Simulation summary

dangling bond of Si3≡Si• type near the Si(001)/HfO2 interface, 0.6 Å into the Si from interface 1, the upper (001) face of Si against HfO2, total charge 0, reaction: Si-H + H′2 → Si-H′ + HH′
functional: r2SCAN + transition-state theory with a kT/h prefactor
remark: one path at one site in one model; an end point may not be fully relaxed; more than one step, with one saddle converged; the same calculation in HSE06 missed its lab check
log10 of the ZPE-corrected forward rate constant in s⁻¹ at 125 °C: -13.4
log10 of the ZPE-corrected forward rate constant in s⁻¹ at 400 °C: -2.4
log10(k_reverse [s⁻¹]) at 125 °C, incl. ZPE: -12.4
log10(k_reverse [s⁻¹]) at 400 °C, incl. ZPE: -1.8

O vacancy near the interface of SiO2 on the polar faces of 4H-SiC, 3.5 Å into the amorphous SiO2 from interface 1, the Si face, (0001), of 4H-SiC against SiO2, total charge 0, reaction: Si-Si + HF → Si-F + H-Si
functional: HSE06 + transition-state theory with a kT/h prefactor
remark: one path at one site in one model; only one step of a longer route, starting from an intermediate; not checked against measurements
log10 of the ZPE-corrected forward rate constant in s⁻¹ at 125 °C: 4.0
log10 of the ZPE-corrected forward rate constant in s⁻¹ at 400 °C: 7.9
log10(k_reverse [s⁻¹]) at 125 °C, incl. ZPE: -28.5
log10(k_reverse [s⁻¹]) at 400 °C, incl. ZPE: -11.3

near-interface In dangling bond back-bonded to two As and two O atoms at Al2O3 on In-terminated InAs(001), 1.0 Å into the InAs from interface 1, the upper cation-terminated (001) face of InAs against Al2O3, total charge +1, reaction: In-H + H in a bond of the channel → bare In + H2
functional: HSE06 + transition-state theory with a kT/h prefactor
remark: one path at one site in one model; the bonds that change differ from those named; not checked against measurements
log10 of the ZPE-corrected forward rate constant in s⁻¹ at 125 °C: 5.7
log10 of the ZPE-corrected forward rate constant in s⁻¹ at 400 °C: 8.9
log10(k_reverse [s⁻¹]) at 125 °C, incl. ZPE: -6.2
log10(k_reverse [s⁻¹]) at 400 °C, incl. ZPE: 1.8

regular O atom near the interface of Al2O3 on cation-terminated In0.5Ga0.5As(001), 1.5 Å into the amorphous Al2O3 from interface 2, the lower cation-terminated (001) face of In0.5Ga0.5As against Al2O3, total charge +1, reaction: H in a bond of the channel → H on the interface's O
functional: r2SCAN + transition-state theory with a kT/h prefactor
remark: one path at one site in one model; the bonds that change differ from those named; not checked against measurements
log10 of the ZPE-corrected forward rate constant in s⁻¹ at 125 °C: 2.3
log10 of the ZPE-corrected forward rate constant in s⁻¹ at 400 °C: 6.9

Si•(Si₂Ge) dangling bond near the SiO2/Si0.5Ge0.5(001) interface with the Si0.5Ge0.5 held to the Si in-plane lattice, 0.8 Å into the Si0.5Ge0.5 from interface 2, total charge +1, reaction: Si-H + H in a bond of the channel → bare Si + H2
functional: HSE06 + transition-state theory with a kT/h prefactor
remark: one path at one site in one model; the H2 is bound to the site; the reactants have a lower arrangement; this method missed its lab check
log10 of the ZPE-corrected forward rate constant in s⁻¹ at 125 °C: 3.6
log10 of the ZPE-corrected forward rate constant in s⁻¹ at 400 °C: 7.6

regular Si–Si linkage near the (001) Si/SiO2 interface (model #2), 1.9 Å into the Si from interface 1, total charge 0, reaction: Si-Si + HCl → Si-Cl + H-Si
functional: HISS + transition-state theory with a kT/h prefactor
remark: one path at one site in one model; not checked against measurements
log10 of the ZPE-corrected forward rate constant in s⁻¹ at 125 °C: 0.7
log10 of the ZPE-corrected forward rate constant in s⁻¹ at 400 °C: 5.9
log10(k_reverse [s⁻¹]) at 125 °C, incl. ZPE: -7.5
log10(k_reverse [s⁻¹]) at 400 °C, incl. ZPE: 1.1

regular Ge–Ge linkage near the (001) Ge/GeO2 interface (model #2), 0.0 Å into the Ge from interface 1, total charge +1, reaction: Ge-H-Ge → Ge-Ge + H on a nearby anion
functional: r2SCAN + transition-state theory with a kT/h prefactor
remark: one path at one site in one model; not checked against measurements
log10 of the ZPE-corrected forward rate constant in s⁻¹ at 125 °C: -2.7
log10 of the ZPE-corrected forward rate constant in s⁻¹ at 400 °C: 3.9

an O vacancy near the interface of Al2O3 on Ge(001), 2.5 Å into the amorphous Al2O3 from interface 1, the upper (001) face of Ge against Al2O3, total charge +1, reaction: H in the O vacancy → the vacancy + H on a nearby anion
functional: r2SCAN + transition-state theory with a kT/h prefactor
remark: one path at one site in one model; more than one step, with one saddle converged; not checked against measurements
log10 of the ZPE-corrected forward rate constant in s⁻¹ at 125 °C: -20.1
log10 of the ZPE-corrected forward rate constant in s⁻¹ at 400 °C: -6.4
log10(k_reverse [s⁻¹]) at 125 °C, incl. ZPE: 9.5
log10(k_reverse [s⁻¹]) at 400 °C, incl. ZPE: 11.1

an O vacancy near the interface of SiO2 on GaN(1-100), 0.7 Å into the amorphous SiO2 from interface 1, total charge 0, reaction: the O vacancy + H2 → 2 H on its cations
functional: r2SCAN+rVV10 + transition-state theory with a kT/h prefactor
remark: one path at one site in one model; an end point may not be fully relaxed; more than one step, with one saddle converged; not checked against measurements
log10 of the ZPE-corrected forward rate constant in s⁻¹ at 125 °C: -8.3
log10 of the ZPE-corrected forward rate constant in s⁻¹ at 400 °C: 0.6